Q: What does HSE06 on r2SCAN geometries give for an O atom (bonded to 3 Zn at 1.83 to 1.89 Å) in amorphous ternary oxide containing gallium and zinc in a mole ratio of 2 to 1 (melt-quench model no. 6, without defects) (remark: such values missed their lab check; a learned potential made the glass)?
A: The C_Q (e²qQ/h) of ¹⁷O is 4.14 MHz.